siloxane-bridged bare (0001) termination of α-quartz SiO$_2$, surface O atom (bonded to Si, and to Si of the adsorbate; 0.7 Å above the adsorbate-free surface's top heavy atom) beside the adsorbed product of the step SiMe3(NMe2) → SiMe3* + NMe2*, adsorbed at an areal density of 0.70/nm²; r2SCAN ΔSCF on r2SCAN+rVV10 geometries (remark: its lab check passed, but had no case like this; the product may have lower forms); binding energy E$_b$ of the oxygen 1s level with respect to the vacuum level of the surface without adsorbates (calibrated to one measured line) 537.42 eV; O 1s binding energy shift relative to the substrate peak -0.89 eV; initial-state component of the O 1s binding energy shift with respect to the substrate line -0.81 eV; final-state contribution to the O 1s core-level shift relative to the substrate peak -0.08 eV
amorphous In-Ga-Zn oxide (In:Ga:Zn = 3:1:2), Zn atom (bonded to 5 O; 3.28 Å from the defect) at an O vacancy (charge +2; the missing O was bonded to 2 In and 1 Zn; nearest metals Zn at 2.2 Å, In at 2.6 Å, In at 2.6 Å, Zn at 2.9 Å and In at 3.1 Å); r2SCAN meta-GGA (remark: such values missed their lab check; a learned potential made the glass); ⁶⁷Zn NMR quadrupolar coupling parameter C_Q 12.0 MHz; EFG asymmetry parameter η 0.45